F$_{12}$FeK$_{6}$ [R-3, no. 148] by r2SCAN+U → magnetization 0.067 T
Br$_{14}$Co$_{3}$Cs$_{6}$ [P1, no. 1] by r2SCAN+U+rVV10 → magnetization 0.094 T, electron spin polarisation at ε$_{F}$ 90 %
Cl$_{7}$Fe$_{2}$Na$_{2}$ [P2$_{1}$, no. 4] by r2SCAN+U+rVV10 → magnetization 0.040 T